At the PET-OMat-S (machine-learned potential) level, Ni1 O3 Sr1 [P63mc] shows a bulk modulus B of 76 GPa. According to rev-vdW-DF2, Ge2 Se6 Te1 [P-31m] has a frequency of the lowest Γ-point optical mode (negative values denote imaginary frequencies) of 51.84 1/cm. At the HSE06 hybrid DFT level, N2 Pb1 Ti4 Zn1 [P-6m2] (-0.8% biaxial strain parallel to (0001)) shows a volume per atom of 13.8 Å3/atom. According to r²SCAN+D3(BJ), C6 Cl2 S4 Sb2 [P21/c] has a volume per atom of 22.5 Å3/atom.